crystal & theory & result \\
\hline
O/Nb(110) & r2SCAN (VASP, free layers: 2, layers: 4) & O adsorption energy at 1/4 ML -5.03 eV; O adsorption energy from 1/4 to 1/2 ML -4.75 eV; O adsorption energy from 1/2 to 1 ML -4.04 eV; change in work function at 1/4 ML -0.22 eV; upright O vibration at 1/4 ML 477 cm⁻¹ \\
O_ads on Cu(111) covered with one monolayer of Ni (strain = -4.9%) & PET-MAD (a learned potential) & O adsorption energy at 1/4 ML -3.57 eV; O adsorption energy from 1/4 to 1/2 ML -2.35 eV; O adsorption energy from 1/2 to 1 ML -0.509 eV; upright O vibration at 1/4 ML 568 cm⁻¹ \\
adsorbed oxygen on a single-layer W skin on Os(0001) & r2SCAN (our DFT code) & O adsorption energy at 1/4 ML -4.47 eV; O adsorption energy from 1/4 to 1/2 ML -4.44 eV; O adsorption energy from 1/2 to 1 ML -3.97 eV; upright O vibration at 1/4 ML 556 cm⁻¹ \\
O/Mo/Tc/Mo(110) at -3% strain & the mean of r2SCAN and BEEF-vdW & O adsorption energy at 1/4 ML -4.40 eV; O adsorption energy from 1/4 to 1/2 ML -3.75 eV; change in work function at 1/4 ML -0.12 eV; upright O vibration at 1/4 ML 506 cm⁻¹; energy of swapping the top two layers under oxygen 0.051 eV/atom \\
O/W(110) (ε = -2%) & PET-MAD (a learned potential) & O adsorption energy at 1/4 ML -4.74 eV; O adsorption energy from 1/4 to 1/2 ML -4.93 eV; O adsorption energy from 1/2 to 1 ML -4.31 eV; upright O vibration at 1/4 ML 519 cm⁻¹ \\
O_ads on Ir(111) covered with one monolayer of Ti (strain = +4%) & PET-MAD (a learned potential) & O adsorption energy at 1/4 ML -6.96 eV; O adsorption energy from 1/4 to 1/2 ML -6.84 eV; O adsorption energy from 1/2 to 1 ML -6.17 eV; upright O vibration at 1/4 ML 503 cm⁻¹ \\
adsorbed oxygen on a single-layer Mo skin on Ir(111) & PET-MAD (a learned potential) & O adsorption energy at 1/4 ML -5.30 eV; O adsorption energy from 1/4 to 1/2 ML -5.09 eV; O adsorption energy from 1/2 to 1 ML -4.65 eV; upright O vibration at 1/4 ML 531 cm⁻¹ \\
oxygen on a monolayer of Re on Re on Ta(110) at -3% strain & the mean of r2SCAN and BEEF-vdW & O adsorption energy at 1/4 ML -4.12 eV; O adsorption energy from 1/4 to 1/2 ML -3.42 eV; O adsorption energy from 1/2 to 1 ML -2.85 eV; change in work function at 1/4 ML -0.06 eV; upright O vibration at 1/4 ML 509 cm⁻¹; energy of swapping the top two layers under oxygen 0.00 eV/atom \\
O/Ti(0001) & RPA (GPAW, free layers: 2, layers: 4) & O adsorption energy at 1/4 ML -5.92 eV; O adsorption energy from 1/4 to 1/2 ML -5.64 eV; O adsorption energy from 1/2 to 1 ML -4.85 eV \\
O/Rh(111) (ε = +0.6%) & the mean of r2SCAN and BEEF-vdW & O adsorption energy at 1/4 ML -1.95 eV; O adsorption energy from 1/4 to 1/2 ML -1.59 eV; O adsorption energy from 1/2 to 1 ML -0.759 eV; change in work function at 1/4 ML 0.58 eV; upright O vibration at 1/4 ML 458 cm⁻¹; energy of swapping the top two layers under oxygen 0.00 eV/atom \\
O/Ru(0001) & RPA (GPAW) & O adsorption energy at 1/4 ML -2.83 eV; O adsorption energy from 1/4 to 1/2 ML -2.27 eV; O adsorption energy from 1/2 to 1 ML -1.64 eV \\
O_ads on W(110) covered with one monolayer of Re (strain = -1.05%) & PET-MAD (a learned potential) & O adsorption energy at 1/4 ML -4.03 eV; O adsorption energy from 1/4 to 1/2 ML -4.07 eV; O adsorption energy from 1/2 to 1 ML -3.53 eV; upright O vibration at 1/4 ML 494 cm⁻¹ \\